Computed values

Q: What does transition-state theory on HSE06-D3(BJ)//r2SCAN+rVV10 give for the reaction O-H* + Mo(PhEt)2 → O-Mo(PhEt)(PhEt·H)* (Mo(PhEt)2 = bis(ethylbenzene)molybdenum) on amorphous Al$_2$O$_3$ surface bearing 7.2 OH groups per nm² (2.22 nm² cell, gas at 10 Pa) (remark: r2SCAN+rVV10 missed its lab check on sticking probabilities; a lower path may exist; one patch of a glass that a learned potential made; other bonds change too; the product can fall back, so it assumes a further step that takes 1 s; the slab has a lower form)?
A: The log10(r$_{net}$ / s⁻¹) per site at 150 °C, competing reactions neglected is -6.7, the log10(r$_{net}$ / s⁻¹) per site at 250 °C, competing reactions neglected is -8.0, the log10(r$_{net}$ / s⁻¹) per site at 350 °C, competing reactions neglected is -9.3 and the log10(r$_{net}$ / s⁻¹) per site at 450 °C, competing reactions neglected is -10.2.

Q: What does transition-state theory on r2SCAN+rVV10 give for the reaction O-H* + CoCp2 → O-Co(C5H5)* + CpH (CoCp2 = bis(cyclopentadienyl)cobalt) at a full inhibitor layer of acetic acid (bound by AcOH + OH* → C2H3O2* + H2O; 0.7 per nm²) on SiOCH, modeled as methylated amorphous SiO$_2$ with 2.8 Si-CH$_3$ and 1.4 OH per nm² (1.45 nm² cell, gas at 10 Pa) (remark: not checked against measurements; from a constrained structure, not a true saddle; one patch of a glass that a learned potential made; the slab may have a lower form; the true top may be higher; with estimated vibrations)?
A: The log10(r$_{net}$ / s⁻¹) per site at 150 °C, competing reactions neglected is -13.7, the log10(r$_{net}$ / s⁻¹) per site at 250 °C, competing reactions neglected is -11.0 and the log10(r$_{net}$ / s⁻¹) per site at 350 °C, competing reactions neglected is -9.2.